1. amorphous SiO2 with 4.1 OH per nm², reaction O-H* + Hf(OiPr)4 → O-Hf(OiPr)3* + iPrOH (Hf(OiPr)4 = tetraisopropoxohafnium), 1.45 nm² cell, gas at 10 Pa: transition-state theory on ωB97M-V//r²SCAN+rVV10 (remark: r2SCAN+rVV10 missed its lab check on sticking probabilities; a lower path may exist; one patch of a glass that a learned potential made; the slab has a lower form) Arrhenius E<sub>a</sub> of the reaction from the adsorbed state at 250 °C 0.35 eV, log k (base 10, k in s⁻¹) for the surface reaction from the adsorbed state at 250 °C 8.8, log10 of the rate constant of the reverse reaction in s⁻¹ at 250 °C 4.4, log10 of the fraction of impinging molecules that react at 250 °C 0.0
2. NH<sub>2</sub>/NH-terminated amorphous Si<sub>3</sub>N<sub>4</sub> (4.3 NH<sub>2</sub>/nm², 4.3 NH/nm²), reaction N-H* + Hf(NMe2)4 → N-Hf(NMe2)3* + HNMe2 (Hf(NMe2)4 = tetrakis(dimethylamido)hafnium) at a full inhibitor layer of hexafluoroacetylacetone (enol) (bound by Hhfac + NH2* → C5HO2F6* + NH3; 1.7 per nm²), less one molecule per cell,, 1.16 nm² supercell, gas pressure 10 Pa: transition-state theory on rev-vdW-DF2//r²SCAN+rVV10 (remark: not checked against measurements; its edge-sharing tetrahedra may be unusually reactive; one patch of a glass that a learned potential made; the slab has a lower form; with estimated vibrations) Arrhenius E<sub>a</sub> of the reaction from the adsorbed state at 250 °C 0.53 eV, log k (base 10, k in s⁻¹) for the surface reaction from the adsorbed state at 250 °C 5.7, log10 of the rate constant of the reverse reaction in s⁻¹ at 250 °C 8.9, log10 of the fraction of impinging molecules that react at 250 °C -5.8
3. clean W(110) surface, reaction HfCl4 → HfCl3* + Cl* at a full inhibitor layer of ethanol (bound by EtOH → C2H5O* + ½ H2; 6.7 per nm²), less one molecule per cell,, 1.48 nm² supercell, gas pressure 10 Pa: transition-state theory on rev-vdW-DF2//r²SCAN+rVV10 (remark: not checked against measurements; from a constrained structure, not a true saddle; the inhibitors move aside, over an unknown barrier; the reference layer relaxed to a lower form; the top may be a constrained point on the way into the layer; with estimated vibrations) Arrhenius E<sub>a</sub> of the reaction from the adsorbed state at 250 °C 0.67 eV, log k (base 10, k in s⁻¹) for the surface reaction from the adsorbed state at 250 °C 5.7, log10 of the rate constant of the reverse reaction in s⁻¹ at 250 °C -1.6, log10 of the fraction of impinging molecules that react at 250 °C -8.7
4. amorphous Al2O3 with 7.2 OH per nm², reaction O-H* + MoO2Cl2 → O-MoO2Cl* + HCl at a full inhibitor layer of (dimethylamino)trimethylsilane (bound by SiMe3(NMe2) + H* → SiC3H9* + C2H7N; 2.7 per nm²), less one molecule per cell,, 1.11 nm² cell, gas at 10 Pa: transition-state theory on ωB97M-V//r²SCAN+rVV10 (remark: not checked against measurements; one patch of a glass that a learned potential made; the slab has a lower form; with estimated vibrations) Arrhenius E<sub>a</sub> of the reaction from the adsorbed state at 400 °C 0.81 eV, log k (base 10, k in s⁻¹) for the surface reaction from the adsorbed state at 400 °C 7.2, log10 of the rate constant of the reverse reaction in s⁻¹ at 400 °C 9.9, log10 of the fraction of impinging molecules that react at 400 °C -0.1